Calculated properties

compound & space group & system & theory & formation energy [eV per atom] \\
\hline
1T-PdSe$_2$ & - & - & optB86b-vdW & -0.3 \\
Zr$_3$Ni$_4$Ge$_2$As$_2$ & Immm & non-spin-polarized & DFT (r2SCAN) & -0.8 \\
GaAlSb$_2$ & R3m & - & DFT (r2SCAN) & -0.2 \\
Sb2TeI & R-3m & - & r2SCAN+rVV10 & -0.2 \\
Sc$_5$Si$_2$Te$_2$ & Cmcm & - & DFT (r2SCAN) & -0.9 \\
La$_3$SCl$_3$ & I4$_1$32 & - & r2SCAN+rVV10 & -2.4 \\
CuGaTeS & I2$_1$2$_1$2$_1$ & - & r2SCAN+rVV10 & -0.5 \\
LiNiAsO4 & Imma & - & r2SCAN+U & -1.7 \\